Computed values

Within the study of doping limits (r2SCAN, against HSE06's band edges), CuAlSiSe4 (space group I-4) is found to have a p-type doping limit above the valence-band top of 0.37 eV, a n-type doping limit below the conduction-band bottom of 1.52 eV and a lower doping limit of 0.37 eV.